DFT results

## SiO₂ on InGaZnO₄ (both amorphous, model 2), In atom (bonded to 5 O at 2.07 to 2.26 Å and 1 Cl at 2.61 Å; bonded to the added Cl; 1.8 Å into the amorphous InGaZnO4 from the interface) at an O vacancy with added 2 Cl (charge 0; 1.9 Å into the amorphous InGaZnO4 from the interface) in a stack
r2SCAN ΔSCF on HSE06 geometries results
remark: atoms' shifts narrowly missed their lab check; one small model of the interface; includes a wider rearrangement of the stack
In 3d core-level shift (CLS) referenced to the same atom in the defect-free cell: 0.62 eV

## H-transfer step AlH₃(N(CH₃)₃)* → AlH₂(N(CH₃)₃)* + H* on Rh(111) carrying 6.0 preadsorbed Cl per nm², surface cell area 1.01 nm²
harmonic transition-state theory on optB88-vdW//rev-vdW-DF2 results
remark: the same calculation in rev-vdW-DF2 missed its lab check on clean surfaces' barriers; the saddle has no imaginary mode on a rigid slab; the saddle is mainly another motion than the bond's breaking; may be too fast, as any rise to the separated fragments isn't counted
decadic logarithm of the reactive sticking coefficient at 300 °C in the absence of blocking by the layer: 0.0

## missing Si atom close to the HfSiO₄/Si(001) heterointerface, in Si, 1.8 Å from interface 1 (upper Si(001) face in contact with HfSiO₄), site coordinated by 4 Si
HSE06 hybrid DFT results
remark: one site in one model; a metastable level; a nearby site is lower; a lower state of another sort isn't counted; the defect moves or rebonds away from this site; its rebonding leaves an atom further out short of a bond; not converged with the cell's size; this method missed its lab check; includes rebonding
vertical transition level relative to the Si valence band maximum, q = -1 → -2: 1.22 eV
reorganisation energy released in charge state -2 after vertical charge transition from -1: 0.36 eV
vertical transition level relative to the Si valence band maximum, q = -2 → -1: 0.46 eV
reorganisation energy released in charge state -1 after vertical charge transition from -2: 0.41 eV
mass-weighted atomic displacement on charge capture or emission, ΔQ (-1/-2): 3.3 amu^½ Å

## uncovered (0001) face of cobalt, surface Co atom (bonded to 9 Co, and to Al of the adsorbate; 0.2 Å above the adsorbate-free surface's top heavy atom; one of 2 alike) beside the adsorbed product of the step AlHMe2 → AlMe2* + H*, coverage 1.19 × 10¹⁴ cm⁻²
r2SCAN ΔSCF on r2SCAN+rVV10 geometries results
remark: its lab check passed, but had no case like this; its calibration, in a metal, may not carry over; the product may have lower forms; about the mean of a spin-split line
Co 2p3/2 binding energy (referenced to the Fermi level, calibrated to one measured line): 778.35 eV

## In and La co-doped wurtzite AlN (16.7% and 16.7% of cation sites, respectively), zero stress, one Al₃₂In₈La₈N₄₈ special quasirandom structure (SQS)
DFT-LDA results
stiffened longitudinal acoustic velocity along c: 7.65 km/s

## zinc-blende GaAs (space group F-43m), Se on As's site next to a vacancy of As, net spin 1 μB at charge -1 and 0 μB at charge -2, in a metastable form at charge -1
DD-r2SCAN results
remark: one charge is never the lowest (negative U); the same atoms are lower as another defect; it has rearranged away from the named sites; from an extrapolated curve; such barriers missed their lab check, and real ones can be far lower
Eb,p (classical, CC diagram, q = -2 before capture): 0.93 eV

## Bi at the Σ9 (114)[1-10] symmetric tilt grain boundary in fcc Cu, substituting for Cu 0.6 Å from the boundary plane, one solute atom per 1.08 nm²
r2SCAN meta-GGA results
remark: this method missed its lab check
segregation energy ΔE_seg from a bulk Cu substitutional site (negative if bound): -0.34 eV

## cubic SiC (space group No. 216), Al_i at the Si-terminated core of the 90° Shockley partial, Burgers vector 1/6⟨112⟩, line along ⟨110⟩, glide plane (111), core structure: glide set, with the double-period reconstruction, one defect per 12.3 Å of line
HSE06 on r2SCAN geometries results
remark: the same calculation in r2SCAN missed its lab check in Si
defect–dislocation interaction energy at defect charge q = +3, with attraction counted as positive: 0.89 eV

## Si dangling bond (backed by two N and one O) with added O near the interface of Si4O5N2 on Si(001), 4.1 Å from interface 1 on the amorphous Si₄O₅N₂ side
r2SCAN meta-GGA results
remark: one site in one model; one charge is only metastable; a lower structure may be missing; the passivant also bonds to other atoms; its rebonding leaves an atom further out short of a bond; the same calculation in HSE06 missed its lab check
(+1/0) charge transition level above the Si VBM: -0.07 eV

## m-ZrO₂, Y–N complex (Y_Zr–N_O), charge +3, spin 1/2, on the O site with 3 Zr at a mean 2.09 Å, about C1 symmetry, nucleus: Zr with 7 O at 2.02 to 2.31 Å and 1 N at 2.62 Å, 2.62 Å from the atom with the most spin
DD-PBE0 on HSE06 geometries results
remark: the isotropic part is numerically unsure by about 3 MHz; the isotropic part lacks core polarization
isotropic hyperfine parameter a for zirconium-91: -10.5 MHz

## Ga-Zn-O in the amorphous phase (Ga:Zn at. ratio 1:1), O atom (bonded to 2 Ga and 1 Zn; 2.44 Å from the defect) at an O vacancy (charge +2; the missing O was bonded to 1 Ga and 3 Zn; nearest metals Ga at 2.1 Å, Zn at 2.2 Å, Zn at 2.3 Å, Zn at 2.4 Å and Zn at 3.7 Å)
HSE06 on r2SCAN geometries results
remark: such values missed their lab check; a learned potential made the glass
¹⁷O quadrupolar coupling constant C_Q: 4.83 MHz

## Ge(GeH₃)₃-GeH₃ + H2O + H₃O⁺ in water, Ge-Ge bond cleavage by acid hydrolysis (cluster model of germanium), direct mechanism with no adduct intermediate, 3 additional explicit waters, etchant concentration 1 mol/L
ωB97M-V/SMD//B3LYP-D4 results
remark: this method missed its lab check; the change with temperature is unreliable; ωB97M-V's barriers for Ge and SiGe are far above those from measured etch rates
ΔG‡ at 80 °C (maximum rise in G from the reactants or any prior minimum): 203.5 kJ mol⁻¹
base-10 logarithm of the per-bond Eyring rate in s⁻¹ at 80 °C and an etchant concentration of 1 mol L⁻¹: -17.2
ΔG‡ at 160 °C (maximum rise in G from the reactants or any prior minimum): 217.6 kJ mol⁻¹
base-10 logarithm of the per-bond Eyring rate in s⁻¹ at 160 °C and an etchant concentration of 1 mol L⁻¹: -13.3

## hydroxylated hexagonal La2O3(0001), with 10.0 OH per nm², band of the La-O stretch of O bonded to Hf and three La (mixed with the La-O stretch of OH bonded to three La; the lower in wavenumber of 2 such; one mode per cell) at the reacting site after the step O-H* + O-HfCl3* → (O)2HfCl2* + HCl (earlier: HfCl4 binds at O-H and loses Cl as HCl), 1.2 nm² cell
DFT (PBEsol) results
remark: such values missed their lab check in r2SCAN+rVV10; one of several forms of this termination; the product may have lower forms; less sure, as it couples to atoms that were held
harmonic frequency: 297 1/cm

## amorphous In-Zn oxide (In:Zn = 1:5), O atom (bonded to 3 In and 1 Zn; to 2 In and 2 Zn without the defect; 2.19 Å from the defect) at interstitial H (charge -1; as a hydroxyl; nearest metals Zn at 2.4 Å, Zn at 2.4 Å, Zn at 2.6 Å, Zn at 2.8 Å and In at 2.9 Å)
HSE06 on r2SCAN geometries results
remark: such values missed their lab check; a learned potential made the glass; it may ionize in a larger cell; metals trap two of the electrons, and in HSE06 such forms are almost never as stable as charge +1
¹⁷O quadrupolar coupling constant C_Q: 2.39 MHz

## α-cristobalite SiO₂(101) surface with 4.9 single silanol groups per nm², band of the skeletal bend at C bonded to O and Ru (mixed with the skeletal bend at Ru bonded to two C and three O; torsion of OH bonded to Si; the lower in wavenumber of 2 such; one mode per cell) at the reacting site after the step O-Ru(C5H5)(CO)2* + H2O → O-Ru(OH)(CO)2* + CpH (earlier: RuCpEt(CO)2 binds at O-H and loses Et as C2H6), cell area 1.6 nm²
rev-vdW-DF2 results
remark: such values missed their lab check in r2SCAN+rVV10; the product may have lower forms; less sure, as it couples to atoms that were held
harmonic frequency: 468 1/cm

## In-Ga-O in the amorphous phase (In:Ga at. ratio 2:1), O atom (bonded to 3 In; 3.90 Å from the defect) at an O vacancy (charge +2; the missing O was bonded to 2 In and 1 Ga; nearest metals Ga at 2.0 Å, In at 2.2 Å, In at 2.6 Å, In at 3.0 Å and Ga at 3.4 Å)
r2SCAN meta-GGA results
remark: such values missed their lab check; a learned potential made the glass
¹⁷O quadrupolar coupling constant C_Q: 4.24 MHz
quadrupole asymmetry parameter η: 0.49